| Formula | Symmetry | System | Theory | Remark | E_form [eV] |
|---|---|---|---|---|---|
| cubic KYRuH₆ | F4̄3m | V_Y[0], 72 atoms per supercell, pure elements as reference | r2SCAN | - | 6.66 |
| AgCu3 | P4/mmm | neutral Cu vacancy (next to 4 Ag and 8 Cu), 32-atom cell, Cu-rich | PBEsol | - | 0.98 |
| rhombohedral LiSnS₂ | R3̄m | V_Li[0], 28 atoms per supercell, pure elements as reference | r2SCAN | - | 1.93 |
| cubic Ir₇Pt | Fm3̄m | Oᵢ[0], in the platinum-rich limit, using a cell of 32 atoms | HSE06 | doubtful: it includes the strain energy of another functional's geometry | 2.49 |
| orthorhombic Co₂NiCuAl₄ | Amm2 | Nᵢ[0], 32 atoms per supercell, pure elements as reference | r2SCAN | - | 1.55 |
| monoclinic Al₆NAsSb₄ | C2 | V_Sb[0] (site 4 of 4), 36 atoms per supercell, pure elements as reference | MACE-MPA-0+D3(BJ) (machine-learned potential) | - | 2.24 |
| Cd3HgZn2Se6 | Cm | neutral Se vacancy (next to 1 Cd, 1 Hg and 2 Zn), 36-atom cell, from the pure elements | r2SCAN | - | 1.96 |
| 2H-CuGaO₂ | P6₃/mmc | V_Cu[0], 32 atoms per supercell, pure elements as reference | SevenNet-0 (machine-learned potential) | - | 0.76 |
| monoclinic Pb₃Cd₃S₄Se₂ | Cm | V_Pb[0] (site 1 of 3), 36 atoms per supercell, pure elements as reference | PBEsol | - | 2.24 |
| cubic LaAuCu₄ | F4̄3m | Au_Cu[0], 24 atoms per supercell, pure elements as reference | PBEsol | - | -0.45 |
| triclinic ordered InP₀.₅Sb₀.₅ | P1 | V_P[0] (site 1 of 2), 36 atoms per supercell, pure elements as reference | MACE-MPA-0 (machine-learned potential) | - | 1.27 |
| monoclinic InGa₅AlSb₇ | Cm | Alᵢ[0], 42 atoms per supercell, pure elements as reference | PBEsol | doubtful: it relaxed to a cell whose proportions differ from the given one's by over 8% | 1.29 |
| trigonal Ba₃TiFe₂O₉ | P3̄m1 | Liᵢ[0], 30 atoms per supercell, pure elements as reference | PBEsol | - | -0.67 |
| tetragonal Y₂Sc₂O | P4/mmm | V_Sc[0] (14-fold site), 30 atoms per supercell, pure elements as reference | TM | doubtful: it includes the strain energy of another functional's geometry | 2.97 |
| SrLa3Rh8 | R3m | neutral Rh vacancy (site 4 of 4), 36-atom cell, from the pure elements | r2SCAN | - | 1.86 |
| tetragonal Sr₂MgPd₄Sb₃ | P4̄m2 | V_Pd[0] (site 1 of 3), 30 atoms per supercell, pure elements as reference | r2SCAN+SOC | doubtful: it includes the strain energy of another functional's geometry | 1.10 |
| Ti3Cu | Pm-3n | neutral Ti vacancy, 32-atom cell, Ti-rich | r2SCAN | - | 2.30 |
| Sc5PtPd2 | Fmmm | neutral Pd vacancy, 32-atom cell, from the pure elements | PBEsol | doubtful: it relaxed to a cell whose proportions differ from the given one's by over 8% | 1.93 |
| InGa5As3Sb3 | Pmm2 | neutral Sb vacancy (site 1 of 3), 24-atom cell, from the pure elements | PBEsol | - | 1.65 |
| tetragonal Y₂Sn₃Sb | I4₁/amd | Neᵢ[0], 24 atoms per supercell, pure elements as reference | r2SCAN | - | 2.79 |
| monoclinic Na₂HOBr | P2₁/m | V_Na[0] (4-fold site), 30 atoms per supercell, pure elements as reference | GAM | doubtful: it includes the strain energy of another functional's geometry | 3.45 |
| triclinic CaAu₁₀Ag₂ | P1̄ | V_Ag[0], 26 atoms per supercell, pure elements as reference | PET-MAD-S 1.6 (machine-learned potential) | - | 0.56 |
| rhombohedral Sc₆AlN₇ | R3̄ | V_Sc[0], 28 atoms per supercell, pure elements as reference | MACE-MPA-0 (machine-learned potential) | - | 7.87 |
| hexagonal CuF₃ | P6₃22 | V_F[0], in the copper-rich limit, using a cell of 24 atoms | r2SCAN+D3(BJ)-ATM | doubtful: it includes the strain energy of another functional's geometry | -2.72 |
| Ir5In2Sn5 | I4mm | neutral In-on-Ir antisite (9-fold site), 36-atom cell, from the pure elements | PBEsol | - | 2.24 |
| KHO | P21/c | neutral Cu interstitial, 24-atom cell, from the pure elements | r2SCAN | - | 3.72 |
| monoclinic Hf₃Zr₄TiN₈ | Cm | V_Hf[0] (site 3 of 3), 48 atoms per supercell, pure elements as reference | HSE06 | doubtful: it includes the strain energy of another functional's geometry | 2.09 |
| rhombohedral Ga₃Al₅P₂As₆ | R3m | Hᵢ[0], 48 atoms per supercell, pure elements as reference | PBEsol+D3 | doubtful: it includes the strain energy of another functional's geometry | 1.28 |
| rhombohedral BeHgS₂ | R3m | Hgᵢ[0], 28 atoms per supercell, pure elements as reference | HSE06 | doubtful: it includes the strain energy of another functional's geometry | 2.66 |
| monoclinic ordered Sn₀.₃₇₅Ge₀.₄₃₇₅Si₀.₁₈₇₅ | Pm | Ge_Sn[0] (site 3 of 6), 32 atoms per supercell, pure elements as reference | r2SCAN | - | -0.31 |
| monoclinic MgGa₂SnN₄ | Pm | V_Ga[0] (site 2 of 2), 32 atoms per supercell, pure elements as reference | HSE06 | doubtful: it includes the strain energy of another functional's geometry | 7.09 |
| tetragonal Ba₂Al₇Ge | P4̄m2 | V_Al[0] (site 4 of 5), 40 atoms per supercell, pure elements as reference | HSE06 | doubtful: it includes the strain energy of another functional's geometry | 1.22 |